According to r²SCAN, Tl3AsSe3 (space group No. 160) has a maximum zone-centre vibrational frequency of the computational cell of 242.7 cm^-1.

According to SevenNet-l3i5 (machine-learned potential), In2Ga2SbP3 (space group No. 160) has a maximum zone-centre vibrational frequency of the computational cell of 354.3 cm^-1.